With optB88-vdW//rev-vdW-DF2, we obtain for the reaction Al(acac)(CH3)2* → Al(acac)(CH3)* + CH3* on Al/Cu-terminated θ-CuAl2(101) (acac: acetylacetonate) (remark: this method puts whole depositions too far uphill) a ΔEr (each adsorbed species calculated separately) of -0.45 eV.
Calculations on the dissociation of adsorbed CH₃CHNCH₃ into adsorbed CH₃CNCH₃ and H on Ni/Si-terminated NiSi(010) (b < a < c setting) with r2SCAN+rVV10//rev-vdW-DF2 (remark: not checked against measurements) yield a ΔEr (each adsorbed species calculated separately) of -0.03 eV.
Calculations on CH₃NN* → CH₂NN* + H* on Pt(111) with rev-vdW-DF2 (remark: not checked against measurements) yield a ΔEr (each adsorbed species calculated separately) of 0.23 eV.
With rev-vdW-DF2, we obtain for the dissociation of adsorbed N₂O into adsorbed N₂ and O on PF₃-precovered Ru(0001) (2.9 PF₃ per nm²) (simulation cell of 1.02 nm² in the surface plane) (remark: not checked against measurements) a ΔEr (each adsorbed species calculated separately) of -2.87 eV.
Calculations on CH₃C(CH₃)NH* → CH₃C(CH₂)NH* + H* on Hf/N-terminated HfN(100) with RPBE//rev-vdW-DF2 (remark: not checked against measurements) yield a ΔEr (each adsorbed species calculated separately) of -0.50 eV.
Calculations on CCHCCC(a) → CCHCC(a) + C(a), RuAl(110), Al/Ru termination with RPBE//rev-vdW-DF2 (remark: not checked against measurements) yield a ΔEr (each adsorbed species calculated separately) of -0.45 eV.
With r2SCAN+rVV10//rev-vdW-DF2, we obtain for the reaction Hf(cyclo[C(CH2)CHCHCHCH])* → Hf* + cyclo[C(CH2)CHCHCHCH]* on Si-terminated HfSi(210) (axes b < c < a) (remark: this method puts whole depositions too far uphill) a ΔEr (each adsorbed species calculated separately) of 2.10 eV.
With r2SCAN+rVV10, we obtain for the reaction SiH3* → SiH2* + H* (decomposition of an adsorbed fragment; the group's H moves to a surface C atom that is bonded to its site) at two bonded surface atoms (C-SiH3 and bare C) on otherwise H-covered diamond(110) (1.07 nm² cell) (remark: not checked against measurements; the reference surface relaxed to a lower form) an E_rxn of -0.09 eV.
Calculations on the surface step Ir(CH₂CHCHCH₂)* + O* → Ir(CH₂CHCHCH)* + OH* on the (100) face of iridium with optB88-vdW//rev-vdW-DF2 (remark: this method puts whole depositions too far uphill) yield a ΔEr (each adsorbed species calculated separately) of -0.06 eV.
Calculations on the reaction Si2H6* → 2 SiH3* on Co/Si-terminated CoSi(100) precovered with 1.9 (EtCp) per nm² (simulation cell of 1.56 nm² in the surface plane) with optB88-vdW//rev-vdW-DF2 (remark: not checked against measurements; it may split as it lands) yield a ΔEr (each adsorbed species calculated separately) of -0.21 eV.
With optB88-vdW//rev-vdW-DF2, we obtain for Mo(CH₂CHCHCH₂)₃* → Mo(CH₂CHCHCH₂)₂(CH₂CHCCH₂)* + H* on Mo(110) (remark: this method puts whole depositions too far uphill) a ΔEr (each adsorbed species calculated separately) of -0.16 eV.
With optB88-vdW//rev-vdW-DF2, we obtain for the reaction BH3* → BH2* + H* on Rh(211) precovered with 5.6 Cl per nm² (1.07 nm² cell) (remark: not checked against measurements) a ΔEr (each adsorbed species calculated separately) of -0.34 eV.
With rev-vdW-DF2 on r2SCAN+rVV10 geometries, we obtain for the reaction Si-O + H2 → Si-H + H-O of one molecule with one Si-O bond in amorphous SiO₂ (low density) (typical-bond average, N = 3) (remark: the same calculation in r2SCAN+rVV10 missed its lab check on reaction energies; the glass is a bond-switching model; at some sites the attacked bond doesn't fully break) an energy of the product minus that of the free molecule plus the empty glass of 1.65 eV.
Calculations on the reaction O-H* + WF6 → O-WF5* + HF (first ligand exchange) on hydroxylated rutile SnO2(110), with 4.7 terminal OH and 4.7 bridging OH per nm² (1.29 nm² cell) with rev-vdW-DF2//r2SCAN+rVV10 (remark: not checked against measurements; sensitive to the slab's thickness) yield an energy of reaction between isolated reactants and isolated products of 0.10 eV, a reaction energy at the most stable site found, from separated reactants to separated products of -0.26 eV, a ΔE_rxn from the separated reactants to the adsorbed products, prior to desorption of -0.48 eV and an energy cost of desorbing the gaseous product from the surface of 0.58 eV.
Calculations on the elementary step Ni(CH₂CHCH₂)₂(ads) + H(ads) → Ni(CH₂CHCH₂)(ads) + CH₃CHCH₂(ads) on the Al-terminated (100) surface of NiAl with rev-vdW-DF2 (remark: this method puts whole depositions too far uphill) yield a ΔEr (each adsorbed species calculated separately) of -0.81 eV.
With RPBE//r2SCAN+rVV10, we obtain for the reaction AlMe3 → AlMe2* + Me* (dissociative adsorption) on bare β-Si3N4(0001) (periodic cell with a 1.50 nm² cross section) (remark: not checked against measurements; other bonds change too) a ΔE_rxn (separated reactants → product) of -4.31 eV.
Calculations on the reaction O-H* + AlMe2(OiPr) → O-AlMe(OiPr)* + CH4 (first ligand exchange) on monoclinic HfO₂(1̄11), hydroxylated with 2.3 nm⁻² terminal OH, 2.3 nm⁻² bridging OH and 2.3 nm⁻² H₂O (1.31 nm² slab cell) with HSE06-D3(BJ)//r2SCAN+rVV10 (remark: not checked against measurements) yield an energy of reaction between isolated reactants and isolated products of -4.01 eV, a reaction energy at the most stable site found, from separated reactants to separated products of -4.03 eV, a ΔE_rxn from the separated reactants to the adsorbed products, prior to desorption of -4.29 eV and an energy cost of desorbing the gaseous product from the surface of 0.27 eV.
With r2SCAN on r2SCAN+rVV10 geometries, we obtain for the reaction Ga-O + CH3OH → Ga-OCH3 + H-O of one molecule with one Ga-O bond in InGaZnO₄ glass (lowest-lying among such bonds considered) (remark: the same calculation in r2SCAN+rVV10 missed its lab check on reaction energies; a learned potential made the glass; the search is unsure in glasses with a metal) an energy of the product minus that of the free molecule plus the empty glass of 0.49 eV.
With RPBE//r2SCAN+rVV10, we obtain for the reaction As(CH3)3(g) → As(CH3)2* + CH3* (dissociative adsorption; As(CH3)2 goes to the Sb atom and CH3 to the Ga atom) at two bonded surface atoms (bare Ga and bare Sb) on GaSb(110) clean surface (1.58 nm² slab cell) (remark: not checked against measurements; one fragment hasn't reached its own site; other bonds change too) a ΔE_rxn from the separated reactants to the product of 2.02 eV.
With HSE06-D3(BJ)//r2SCAN+rVV10, we obtain for the reaction Ge2H5* + H* → GeH2* + GeH4(g) (elimination from an adsorbed fragment; the group's GeH3 leaves with the other site's H, and its Ge atom bonds to that site) at the two atoms of one dimer (Si-Ge2H5 and Si-H) on otherwise H-covered Si(001)-2×1 (2.36 nm² cell) (remark: not checked against measurements; other bonds change too) an energy of reaction including desorption of the gaseous product of 1.73 eV, a reaction energy to the adsorbed products, before desorption of 1.39 eV and a ΔE for desorption of the volatile product of 0.34 eV.
With rev-vdW-DF2//r2SCAN+rVV10, we obtain for the reaction Cl* + H* → HCl(g) (recombinative desorption) at the two atoms of one dimer (Si-Cl and Si-H) on otherwise H-covered Ge(001)-2×1, with its top layer of Si (2.56 nm² cell) (remark: not checked against measurements) an energy change of reaction, final state = separated products of 2.70 eV.
With rev-vdW-DF2//r2SCAN+rVV10, we obtain for the reaction O-H* + Ta(NMe2)5 → O-Ta(NMe2)4* + HNMe2 (first ligand exchange) on hydroxylated (001) surface of anatase TiO₂, bearing 4.7 terminal OH groups per square nanometre (1.28 nm² slab cell) (remark: not checked against measurements) an energy of reaction between isolated reactants and isolated products of -0.95 eV, a reaction energy at the most stable site found, from separated reactants to separated products of -1.43 eV, a ΔE_rxn from the separated reactants to the adsorbed products, prior to desorption of -1.61 eV and an energy cost of desorbing the gaseous product from the surface of 0.67 eV.
Calculations on the reaction SiH₃CH₃* → CH₃* + SiH₃* on Si-terminated CoSi₂(111) precovered with 6.3 CH₂CHCH₂ per nm² (simulation cell of 1.12 nm² in the surface plane) with optB88-vdW//rev-vdW-DF2 (remark: not checked against measurements; the surface itself rearranges; the layer rearranges into a higher form than its reference, and a lower one may exist; the search may have missed a lower arrangement of the layer) yield a ΔEr (each adsorbed species calculated separately) of 0.77 eV.
Calculations on the reaction SiH3CH3* → CH3* + SiH3* on Si-terminated PtSi(011) (axes b < a < c) precovered with 6.3 Cl per nm² (simulation cell of 1.58 nm² in the surface plane) with r2SCAN+rVV10//rev-vdW-DF2 (remark: not checked against measurements; the surface itself rearranges) yield a ΔEr (each adsorbed species calculated separately) of 0.43 eV.